Computed values

monoclinic F5FePd (C2/c); r2SCAN+U; K_0: 54 GPa
monoclinic Ba3O7V2 (P2_1/m); DFT (r2SCAN); maximum local moment m_max: 0.73 μB; spontaneous magnetization: 0.00 T; ferromagnetic stabilization energy relative to the lowest competing magnetic order: -26 meV per magnetic atom
PtHfIrO6 (Pmn21); DFT (r2SCAN); net magnetization: 0.00 μ_B/atom
monoclinic Ga2O9V4 (C2/c); r2SCAN+U; net magnetization: 0.00 μ_B/atom
hexagonal Li5N3Ni3 (P-62m); DFT (r2SCAN); density ρ: 3.36 g/cm3; cohesion energy: 3.70 eV/atom; DOS at the Fermi level: 0.303 per eV per atom
hexagonal BFe6Si2(21-30) surface (P-62m); DFT (r2SCAN); surface energy per unit area: 2.40 J/m2
hexagonal CuO5Sc3 (P-6m2); DFT (r2SCAN); volume: 12.6 A^3/atom
orthorhombic GaLi3MnMo2NiO8 (C222); r2SCAN+U; density ρ: 5.56 g/cm3; energy relative to competing phases: 57 meV atom⁻¹
tetragonal Al4LuMn2(321) surface (I4/mmm); DFT (r2SCAN); surface energy per unit area: 1.55 J/m2
orthorhombic Al6O11Sr2 (Pnnm); hybrid DFT (HSE06); calculated direct band gap: 5.93 eV
monoclinic Ba3P4Ru2 (C2/c); DFT (r2SCAN); net magnetization: 0.00 μ_B/atom
tetragonal MnN2NbZr (P4/nmm); DFT (r2SCAN); ΔE_f: -1.23 eV/atom
monoclinic GaNi2Ta3 (C2/m); DFT (r2SCAN); ΔE_f: -0.33 eV/atom
monoclinic AgNiPd3Se4 (P2_1); DFT (r2SCAN); ΔE_f: -0.29 eV/atom
monoclinic CuPtS2 (P2_1); r2SCAN+rVV10; density ρ: 7.73 g/cm3; energy relative to competing phases: 56 meV atom⁻¹; cohesion energy: 4.45 eV/atom
triclinic CrSn4Ti2 (P-1); DFT (r2SCAN); net magnetization: 0.01 μ_B/atom